4H-SiC (P63mc) doped with 7.6×10²⁰ cm⁻³ N (1.56% of the C sublattice) (periodically repeated neutral dopants, k site coordinated by 4 Si, r2SCAN lattice constants of the pristine host, site symmetry 3m, no SOC) was studied in TASK on r2SCAN geometries (remark: not checked against measurements; another form is close in energy, and other methods may prefer it), where its band velocity relative to the undoped band's (corrected for the array's band folding, at the Fermi surface) equals 1.01, its spectral weight kept by the unfolded band (at the Fermi surface) equals 96 %, its share of the band on N (at the Fermi surface) equals 3.4 % and its share of the band on the replaced atom before doping (at the Fermi surface) equals 0.8 %.
the Si(OSiH3)F2-OSiH3 cluster model of SiO2 at the third transition state of silicon–oxygen bond scission by H2F3⁻ in water (3 further explicit waters, etchant at 1 mol/L, associative path; at this point: H transfer) was studied in ωB97M-V/SMD//B3LYP-D4, where its Si-O Wiberg bond order (bond to the leaving group) equals 0.44, its intrinsic atomic orbital charge on the central Si equals 1.95 e and its intrinsic atomic orbital charge on the leaving O equals -0.92 e.
one N atom replacing one O atom in amorphous In-Zn oxide (In:Zn atomic ratio 5:1) (at an O site with original Zn–O bonds of 1.97 and 2.01 Å and In–O bonds of 2.16 and 2.18 Å) was studied in HSE (remark: a learned potential made the glass; not checked against measurements, and a related check on crystals missed; a single hole may be bound too weakly; one site in one model), where its effective correlation energy U equals -0.46 eV.
Within rev-vdW-DF2//r2SCAN+rVV10, the reaction [CH3O]* + Hf(NMe2)4 → NMe2* + [CH3O]Hf(NMe2)3 (Hf(NMe2)4 = tetrakis(dimethylamido)hafnium) at a full inhibitor layer of trimethoxy(propyl)silane (bound by Si(nPr)(OMe)3 → SiC5H13O2* + CH3O*; 1.3 per nm²) on bare C54-TiSi2(001) slab (simulation cell cross-section 1.57 nm²) (remark: not checked against measurements; a higher saddle may lie on the way; an unconfirmed saddle; the slab has a lower form) is found to have a transition-state energy (relative to the separated reactants) of 0.53 eV and an activation barrier (from the adsorbed state) of 1.21 eV.
Within r²SCAN, an O atom (bonded to 4 In; 3.64 Å from the defect) at an O vacancy (charge +2; the missing O was bonded to 4 In and 1 Ga; nearest metals Ga at 2.2 Å, In at 2.2 Å, In at 2.4 Å, In at 2.5 Å and In at 2.6 Å) in amorphous indium-gallium oxide (3:1 In:Ga) (remark: such values missed their lab check; a learned potential made the glass; includes a lasting rearrangement of the glass) is found to have a quadrupole coupling C_Q of ¹⁷O of 2.89 MHz and a field-gradient asymmetry η of 0.60.
oxygen vacancy (V_O) close to the interface between amorphous SiO2 and amorphous InGaZnO4 (model 2) (distance to interface 2 = 1.8 Å, in a-SiO2, nearest neighbors 1 × In, 1 × Si) was studied in HISS (remark: one site in one model; shallow levels aren't counted), where its stable charge with the Fermi level at the VBM of amorphous InGaZnO4 equals 2 e and its stable charge with the Fermi level at the CBM of amorphous InGaZnO4 equals 0.00 e.
one Pd atom adsorbed on 2% biaxially tensile-strained free-standing pristine graphene was studied in rev-vdW-DF2 on r2SCAN+rVV10 geometries (remark: not checked against measurements), where its barrier to pass through the sheet from where it lands equals 9.99 eV.
Within r2SCAN ΔSCF on r2SCAN+rVV10 geometries, a Cl atom (bonded to 3 Mo of the surface) of the adsorbed product of the step TiCl4 → TiCl3* + Cl* on Mo(110) (clean surface) (areal coverage of 0.89 per square nanometer) (remark: its lab check passed, but had no case like this; the product may have lower forms) is found to have a core-level Cl 2p3/2 binding energy (from the Fermi level, calibrated to one measured line) of 199.38 eV.
Within r²SCAN, S solute at the (10-11)[1-210] STGB in hcp Ru (substitutional solute on the Ru site, 2.53 atoms nm⁻²) is found to have a shortest S-Ru distance of 2.41 Å, a Bader charge of the S solute of -0.61 e and an expansion normal to the boundary, relative to the clean one of -0.05 Å.
TS1 for aqueous NH3-assisted Si–O hydrolysis of the SiO2 model cluster Si(OSiH3)F2-OSiH3 (3 further explicit waters, etchant at 1 mol/L, associative path; at this point: Si-O forms and H transfer) was studied in B3LYP-D4/C-PCM, where its Si-O distance (bond to the leaving group) equals 1.608 Å, its magnitude of the imaginary frequency equals 171 cm-1, its Si-O distance (forming bond) equals 2.315 Å and its angle between the forming bond and the bond to the leaving group equals 83 degrees.
Within r²SCAN, an adsorbed Al atom on Al-terminated RuAl(111) (CsCl structure) (lowest-energy termination, no surface reconstruction) (remark: not checked against measurements; this ideal face wouldn't be stable in equilibrium; uses lower magnetic states in which it wasn't relaxed) is found to have a Vineyard attempt frequency of 0.92 THz and a magnitude of the saddle's imaginary frequency of 2.8 THz.
H2_ad on the NiAl(110) facet terminated by both Al and Ni in the presence of 12.8 preadsorbed aluminum atoms per nm² (cell cross-section 0.94 nm^2) was studied in rev-vdW-DF2, where its H-H bond length within the adsorbate equals 0.75 Å.